Compound; Symmetry; System; Theory; Remark; D(E) averaged from about 0.2 eV below to about 0.2 eV above E_F [states/eV per atom]
Hf₄NiGe₄; C2/m, no. 12; (110)-oriented surface, film 13.8 angstroms in thickness; r2SCAN meta-GGA; -; 0.570
Y₂Cu₂Ga; Immm, no. 71; (100)-oriented surface, film 8.2 angstroms in thickness; r2SCAN+SOC; -; 0.828
SrPdAl₃; I4mm, no. 107; (100)-oriented surface, film 6.5 angstroms in thickness; r2SCAN meta-GGA; doubtful; 0.459
Pt2ZnGe2; P-3m1; -; r2SCAN+SOC; -; 0.393